Ba5O4(O2) (I4mm) by DFT (r2SCAN) -> density 5.76 g/cm3, energy relative to competing phases 16 meV/atom, cohesive energy 5.04 eV/atom
KInGeTe4 (I-4) by r2SCAN+rVV10 -> density 4.75 g/cm3, cohesive energy 3.00 eV/atom
RuAsTe (P2₁/c, #14) by DFT (r2SCAN) -> density 8.43 g/cm3, cohesive energy 4.29 eV/atom [expt.: density 8.58 g/cm³ (arsenopyrite type, 298 K, X-ray density)]
wurtzite MgTe (P63mc) by r2SCAN+rVV10 -> density 3.77 g/cm3, cohesive energy 3.19 eV/atom [expt.: density 3.85 g/cm³ (wurtzite); MgTe (phase not stated): cohesive energy 132 kcal/mol (four-coordinate structure)]
TlPd₂S₃ (R-3m, #166) by r2SCAN+rVV10 -> density 6.68 g/cm3, energy relative to competing phases 6 meV/atom, cohesive energy 3.86 eV/atom
CaPaP₂ (Fd-3m, #227) by DFT (r2SCAN) -> density 5.85 g/cm3, energy relative to competing phases 34 meV/atom, cohesive energy 5.25 eV/atom, Fermi-level density of states 0.69 per eV per atom
Ga3PTe3 (C2221) by DFT (r2SCAN) -> density 5.30 g/cm3, energy relative to competing phases 27 meV/atom, cohesive energy 3.08 eV/atom
RbIn₄P₂ (I4/mmm, #139) by DFT-PBEsol -> density 4.65 g/cm3, Fermi-level density of states 0.38 per eV per atom